Calculations on the As-doped a-Ti0.50Si0.50/Si contact (sample 14, dopant on Si site 7 in the film, coordination 6 Ti + 2 Si) with PET-MAD (a learned potential, unrelaxed) yield a segregation energy from the bulk of -0.182 eV. With PET-MAD (a learned potential), we obtain for Si hopping along O-Si⁴⁺-O at a Si(001)/SiO2 interface, model A (around 31: Si-O-Si 161° and 148°) at +0.7% strain an energy change in the hop of -0.647 eV and a migration barrier of 0.514 eV. With PET-MAD (a learned potential), we obtain for oxygen on a monolayer of Al on Ti on Al(111) a O adsorption energy at 1/4 ML of -5.29 eV, a O adsorption energy from 1/4 to 1/2 ML of -5.45 eV, a O adsorption energy from 1/2 to 1 ML of -6.17 eV and a upright O vibration at 1/4 ML of 363 cm⁻¹. Calculations on O on Ni–Cu–Ni(111) under -3% strain with PET-MAD (a learned potential) yield a O adsorption energy at 1/4 ML of -3.50 eV, a O adsorption energy from 1/4 to 1/2 ML of -2.19 eV, a O adsorption energy from 1/2 to 1 ML of -0.297 eV and a upright O vibration at 1/4 ML of 579 cm⁻¹. With PET-MAD (a learned potential), we obtain for a +0.8%-strained titanium (0001) surface with adsorbed O atoms a O adsorption energy at 1/4 ML of -7.23 eV, a O adsorption energy from 1/4 to 1/2 ML of -7.13 eV, a O adsorption energy from 1/2 to 1 ML of -6.36 eV and a upright O vibration at 1/4 ML of 491 cm⁻¹. With PET-MAD (a learned potential), we obtain for the O-doped Mo Σ3(111) GB (GB model 2, interstitial site 1) a segregation energy per defect of -2.46 eV, a boundary energy of 1.01 J/m² and an excess volume of 0.321 Å. Calculations on Si hopping along Ge(for Si³⁺)-O-Hf(for Si⁴⁺) at a Si(110)/SiO2 interface, model A (across 18: Si-O-Si 143°) at -0.1% strain with PET-MAD (a learned potential) yield a formation energy relative to the atom in crystalline Si of 0.776 eV and an energy change in the hop of -0.864 eV. Calculations on chemisorbed oxygen on Nb(110) dosed at 400 K with 30 L of O2 with PET-MAD (a learned potential) yield an adsorption energy of the last O atoms of -4.93 eV and a mean O adsorption energy of -5.54 eV. Calculations on a Σ3(112) grain boundary in Mo with C in hole 1 and S in hole 2 and O in hole 3, in a 3-fold cell with PET-MAD (a learned potential) yield a segregation energy per defect of -0.461 eV, a boundary energy of -0.0205 J/m² and an excess volume of 0.951 Å. Calculations on a Σ3(112) grain boundary in Mo with S in hole 1 with r²SCAN (our DFT code, relaxing) yield a segregation energy per defect of -1.33 eV, an excess volume of 1.06 Å and a specific resistance of 1.394 fΩ m². Calculations on a Σ13(510) grain boundary in W with S in hole 1, in a 2-fold cell with r²SCAN (our DFT code, relaxing) yield a segregation energy per defect of -3.85 eV, an excess volume of 0.419 Å and a specific resistance of 1.095 fΩ m². With r²SCAN (VASP, relaxed), we obtain for Sb for Si in plane 1 (site 1, with 4 Si as neighbours) at a contact of amorphous Pt0.50Si0.50 on Si, sample 1 a segregation energy from the bulk of -0.95 eV, a shift of the electron barrier of -0.279 eV and a volume added by the dopant of 7.87 Å³. With PET-MAD (a learned potential), we obtain for W Σ5(310) GB (×2 cell) + B_i (site 2) + C_i (site 3) a segregation energy per defect of -2.40 eV, a boundary energy of -0.277 J/m² and an excess volume of 0.627 Å. With PET-MAD (a learned potential), we obtain for C migration along the O–Si⁴⁺–O path in a-SiO2 containing an oxygen vacancy (around site 62, Si–O–Si angles 127° and 123°) an energy change in the hop of 0.468 eV and a migration barrier of 1.40 eV. Calculations on a +6%-strained ruthenium (0001) surface with adsorbed O atoms with PET-MAD (a learned potential) yield a O adsorption energy at 1/4 ML of -4.07 eV, a O adsorption energy from 1/4 to 1/2 ML of -3.55 eV, a O adsorption energy from 1/2 to 1 ML of -2.92 eV and a upright O vibration at 1/4 ML of 458 cm⁻¹. Calculations on H3C-SiH3 bond activation by insertion of AlBr with CCSD(T) (Psi4, jul-cc-pV(D+d)Z) yield an insertion barrier of 199.48 kJ/mol, a reaction energy of -52.09 kJ/mol and a singlet-triplet gap of the attacker of 275.49 kJ/mol. With PET-MAD (a learned potential, unrelaxed), we obtain for In for Si in plane 2 (site 3, with 2 Hf and 4 Si as neighbours) at a contact of amorphous Hf0.50Si0.50 on Si, sample 3 a segregation energy from the bulk of -0.631 eV. Calculations on Ge migration along the Si⁰–Si²⁺–O path at a rough Si(001)/SiO2 interface (entry 26, Si–Si bond length 2.38 Å, Si–O–Si bond angle 142°) with PET-MAD (a learned potential) yield an energy change in the hop of -1.59 eV and a migration barrier of 0.268 eV. With r²SCAN (VASP, relaxed), we obtain for the Se-doped a-Ti0.50Si0.50/Si contact (sample 10, dopant on Si site 4 in the film, coordination 5 Ti + 2 Si) a segregation energy from the bulk of -1.93 eV, a shift of the electron barrier of -0.00371 eV and a volume added by the dopant of -2.27 Å³. With PET-MAD (a learned potential), we obtain for Si hopping along C(for Si²⁺)-O-Si⁴⁺ at a Si(001)/SiO2 interface, model A (across 19: Si-O-Si 144°) a formation energy relative to the atom in crystalline Si of 1.36 eV and an energy change in the hop of 2.07 eV. With a tunnelling model on r²SCAN (VASP, relaxed), we obtain for the Al-on-Si defect in atomic layer 3 (site 1, next to 4 Si atoms) of the Si/amorphous Ti0.33Si0.67 junction, sample 2 a log10 of the contact resistivity in Ω cm² of -9.34. Calculations on H3C-SiH3 bond activation by insertion of AlCl with OrbMol (a learned potential, on PBE0 structures) yield an insertion barrier of 187.40 kJ/mol, a reaction energy of -62.45 kJ/mol and a singlet-triplet gap of the attacker of 100.79 kJ/mol. With BEEF-vdW (VASP, free layers: 2, k points: 12, layers: 4), we obtain for oxygen on a monolayer of Ni on Zn on Ni(111) at +4% strain a O adsorption energy at 1/4 ML of -2.23 eV, a O adsorption energy from 1/4 to 1/2 ML of -1.52 eV, a O adsorption energy from 1/2 to 1 ML of 0.0285 eV, a change in work function at 1/4 ML of 0.61 eV and a upright O vibration at 1/4 ML of 444 cm⁻¹. With PET-MAD (a learned potential), we obtain for B hopping along Si²⁺-N(for O)-Si⁴⁺ at a Si(001)/SiO2 interface, model B (across 30: Si-O-Si 160°) at +7.0% strain an energy change in the hop of 0.0988 eV and a migration barrier of 1.73 eV.